First-principles data

| compound | theory | remark | forward barrier E_a,fwd, referenced to the adsorbed reactant [eV] | transition-state energy relative to the gas-phase reactant [eV] |
|---|---|---|---|---|
| CH3C(O)NCH2* dissociation to CH3C(O)NCH* + H* at the (10-15) surface of ruthenium | r2SCAN+rVV10//rev-vdW-DF2 | the same calculation in rev-vdW-DF2 missed its lab check | 0.53 | -3.06 |
| scission of surface-bound Al(CH3)Br2 into surface-bound AlBr2 and CH3 on Mo(111) | r2SCAN+rVV10//rev-vdW-DF2 | the same calculation in rev-vdW-DF2 missed its lab check | 0.57 | -3.64 |